DFT results

Within GGA-PBEsol, the band of the Si-H stretch of SiH bonded to three Si (one mode per cell) at the reacting site after the step Si2H6(g) → Si2H5* + H* (at neighbouring atoms of two dimers in one row (bare Si and bare Ge)) on clean Si(001)-2×1 (2.4 nm² cell) (remark: the product may have lower forms) is found to have an average length of the stretching bonds of 1.509 Å.

The band of the Si-N stretch of NH2 bonded to Si (mixed with the motion of the slab's own bonds; 2 modes per cell) at the reacting site before the step N-H* + HfCp(NMe2)3 → N-Hf(C5H5)(NMe2)2* + HNMe2 on β-Si$_3$N$_4$(0001) surface terminated with 6.0 NH$_2$ and 6.0 NH per nm² (1.5 nm² cell) was studied in r²SCAN+rVV10, where its average length of the stretching bonds equals 1.728 Å, its longitudinal Cartesian force constant between the bonded atoms equals 20.2 eV/Å² and its weight of the assigned motion in the band equals 69 %.

Within rev-vdW-DF2, the band of the Si-O stretch of OH bonded to Si (mixed with the bend of OH bonded to Si; motion of the slab's own bonds; the lower in wavenumber of 2 such; one mode per cell) at the reacting site after the step O-H* + MoOCl4 → O-MoOCl3* + HCl on α-cristobalite SiO$_2$(101) with a single-silanol density of 4.9 nm⁻² (1.6 nm² cell) (remark: the product may have lower forms) is found to have an average length of the stretching bonds of 1.645 Å.

The band of the antisymmetric C-H stretch of CH3 bonded to N (the higher in wavenumber of 2 such; 2 modes per cell) at the reacting site after the step N-H* + Hf(NEtMe)4 → N-Hf(NEtMe)3* + HNEtMe on AlN(10-10), with one NH2 on each top Al and one H on each top N (0.9 nm² cell) was studied in rev-vdW-DF2 (remark: the product may have lower forms), where its average length of the stretching bonds equals 1.102 Å.

The band of the Hf-Cl stretch of Cl bonded to Hf (one mode per cell) at the reacting site after the step (O)2HfCl2* + H2O → (O)2HfCl(OH)* + HCl (earlier: HfCl4 binds at O-H and loses Cl as HCl, then the grafted group loses Cl as HCl to another O-H) on hydroxylated monoclinic HfO$_2$(-111) with terminal and bridging OH densities of 2.3 and 2.3 nm⁻² respectively (1.3 nm² cell) was studied in rev-vdW-DF2 (remark: the product may have lower forms), where its average length of the stretching bonds equals 2.367 Å.

Within rev-vdW-DF2, the band of the Ge-H stretch of GeH bonded to three Ge (3 modes per cell) at the reacting site after the step H2S(g) → SH* + H* (at two bonded surface atoms (bare Ge and bare Ge)) on Ge(110) covered with hydrogen except at the reacting site (1.4 nm² cell) (remark: the product may have lower forms) is found to have an average length of the stretching bonds of 1.556 Å.

The band of the O-H stretch of OH bonded to three Al (7 modes per cell) on hydroxylated α-Al2O3(0001), with 5.1 terminal OH and 5.1 bridging OH per nm² (1.4 nm² cell) was studied in r²SCAN+rVV10, where its average length of the stretching bonds equals 0.973 Å and its longitudinal Cartesian force constant between the bonded atoms equals 44.4 eV/Å².

The band of the symmetric N-H stretch of weakly hydrogen-bonded NH2 bonded to Ga (6 modes per cell) on (0001) surface of GaN with three quarters of the outermost gallium atoms bonded to NH$_2$ and the remainder to NH$_3$ (1.0 nm² cell) was studied in r²SCAN+rVV10 (remark: the slab has an unscreened polarization field), where its average length of the stretching bonds equals 1.016 Å, its longitudinal Cartesian force constant between the bonded atoms equals 40.1 eV/Å² and its hydrogen-bonding distance r(H···N) equals 2.37 Å.